HSE predicts that Rb3HTe2O8 in C2/m has a calculated band-gap energy of 4.56 eV.

r2SCAN+rVV10 predicts that C11H11BF2O3S in P-1 has a 24 component of the elastic stiffness tensor in Voigt notation of 0.1 GPa, a 25 component of the elastic stiffness tensor in Voigt notation of -1.6 GPa, a 26 component of the elastic stiffness tensor in Voigt notation of 0.1 GPa, a 34 component of the elastic stiffness tensor in Voigt notation of -3.4 GPa, a 35 component of the elastic stiffness tensor in Voigt notation of 10.4 GPa and a 36 component of the elastic stiffness tensor in Voigt notation of -3.3 GPa.

r²SCAN gives Ac3NpO6Cl3 in P63/m a conduction-band density-of-states effective mass of 4.2 mₑ, a conduction band effective density of states Nc at 300 K of 2.2e+20 per cm³, an energy of the next same-spin conduction band above the lowest conduction band of 0.22 eV, a mh of 12 mₑ, a density-of-states mass md* for holes of 9.4 mₑ and an effective DOS Nv (T = 300 K) of 7.2e+20 per cm³.

r²SCAN gives V3PtN in Pm-3m a shear modulus of 145 GPa, a Young's modulus (Y) of 359 GPa, a Poisson ratio (ν) of 0.24, a density of 9.82 g/cc, a B of 226 GPa and a universal elastic anisotropy index of 0.08.

r²SCAN predicts that LaRh2Sn4 in Pnma has a mean Bader charge on lanthanum atoms of 1.40 e, a mean Bader charge on rhodium atoms of -1.03 e and a mean Bader charge on tin atoms of 0.16 e.

HSE gives Rb2PbP2S6 in R-3m a calculated band-gap energy of 1.17 eV.

r²SCAN gives Pd5GaBi in P4/mmm a volume per atom of 17.1 A^3/atom.

r²SCAN predicts that NbPd6Ga in P4/mmm has an unscreened Drude ħω_p of 2.47 eV, a lowest of the three principal unscreened plasma energies of 2.42 eV, a lowest plasmon energy of 20.79 eV, a solar absorptance αs (opaque) of 37 %, a luminous transmittance T_lum for a 10 nm thin film of 10 % and a width of the photon-energy range with hyperbolic dispersion of 0.00 eV.

r2SCAN+rVV10 gives K2Zn2CrSe4 in C2/m an energy separation to the next valence band of the same spin of 0.21 eV.

r²SCAN gives KGaSi in P-6m2 a mh (∥ ab) of 0.25 mₑ and a mh* (∥ c) of 4.7 mₑ.

r²SCAN gives CaPt5P2 in Immm an imaginary dielectric function ε2 (interband only) at 3 eV of 10 and an imaginary dielectric function ε2 (interband only) at 5 eV of 7.3.

r²SCAN gives HfZrRuRh in F-43m an unscreened Drude ħω_p of 5.25 eV, a lowest plasmon energy of 12.07 eV, a localized surface plasmon resonance quality factor −ε1/ε2 at 633 nm of 0.01, a solar absorptance αs (opaque) of 43 %, a luminous transmittance T_lum for a 10 nm thin film of 34 % and an average imaginary part of the interband relative permittivity (800–2500 nm) of 28.

HSE predicts that Y6SnGe2S3 in C2/m has a calculated band-gap energy of 0.00 eV.

r²SCAN gives Mn24Al5 in I-43m a shear modulus of 61.1 GPa, a Young's modulus (Y) of 144 GPa, a Poisson ratio (ν) of 0.18, a density of 6.15 g/cc, a B of 74.4 GPa and a universal elastic anisotropy index of 0.26.

r²SCAN gives ZrCoGe3 in Cmmm a zirconium electric field gradient (Vzz) of 1.48 ×10²¹ V/m², a ηQ(Zr) of 0.72, a modulus of the zirconium nuclear quadrupole coupling e²Qq/h of 6.29 MHz, a highest-frequency Zr NQR line of 1.74 MHz, a cobalt electric field gradient (Vzz) of -2.43 ×10²¹ V/m² and a ηQ(Co) of 0.49.

r²SCAN predicts that Ti4CuAuN2 in P-6m2 has a (ρλ)_max (worst transport axis) of 49.6 ×10⁻¹⁶ Ω m².

r²SCAN predicts that Zn4SeS3 in P-43m has a ηQ(S) of 0.00, a modulus of the sulfur nuclear quadrupole coupling e²Qq/h of 2.51 MHz and a highest-frequency S NQR line of 1.26 MHz.

r²SCAN predicts that CaRh2Si2 in I4/mmm has a real part of the relative permittivity at 633 nm of -1.0 and an Im(ε) at 633 nm of 16.

r2SCAN+rVV10 gives Sn(BF4)F in Cc a tin electric field gradient (Vzz) of -21.1 ×10²¹ V/m², a ηQ(Sn) of 0.49, a boron electric field gradient (Vzz) of -0.47 ×10²¹ V/m², a ηQ(B) of 0.80, a modulus of the boron nuclear quadrupole coupling e²Qq/h of 0.460 MHz and a highest-frequency B NQR line of 0.253 MHz.

r2SCAN+SOC predicts that ZrCoRhIn in F-43m has an anisotropy constant K of -0.42 MJ/m³ and a magnetic anisotropy energy (MAE) of -0.17 meV per magnetic atom.

r²SCAN predicts that LaAlSn in P-6m2 has an imaginary dielectric function ε2 (interband only) at 0.5 eV of 87, an imaginary dielectric function ε2 (interband only) at 0.75 eV of 49, an imaginary dielectric function ε2 (interband only) at 1 eV of 35, an imaginary dielectric function ε2 (interband only) at 1.25 eV of 32, an imaginary dielectric function ε2 (interband only) at 1.5 eV of 32 and an imaginary dielectric function ε2 (interband only) at 2 eV of 13.

r2SCAN+U+rVV10 shifted to the HSE06 gap predicts that CoNpI6 in C2/m has an index of refraction at 589 nm along a principal axis tilted 31° from a of 2.43, a 589 nm refractive index for polarization 32° off the c-axis of 2.59 and a principal refractive index at 589 nm (45° from b) of 2.60.

r²SCAN predicts that LaCu2ZnGa in I-4m2 has a (ρλ)_max (worst transport axis) of 16.7 ×10⁻¹⁶ Ω m².

r²SCAN predicts that La2In5Ge in Pbam has a 5p-projected electron count per In site in the occupied bands of 1.8, an occupied In 5p band centre relative to EF of -2.65 eV, a 4s-projected electron count per Ge site in the occupied bands of 1.5, an occupied Ge 4s band centre relative to EF of -7.84 eV, a 4p-projected electron count per Ge site in the occupied bands of 2.5 and an occupied Ge 4p band centre relative to EF of -2.03 eV.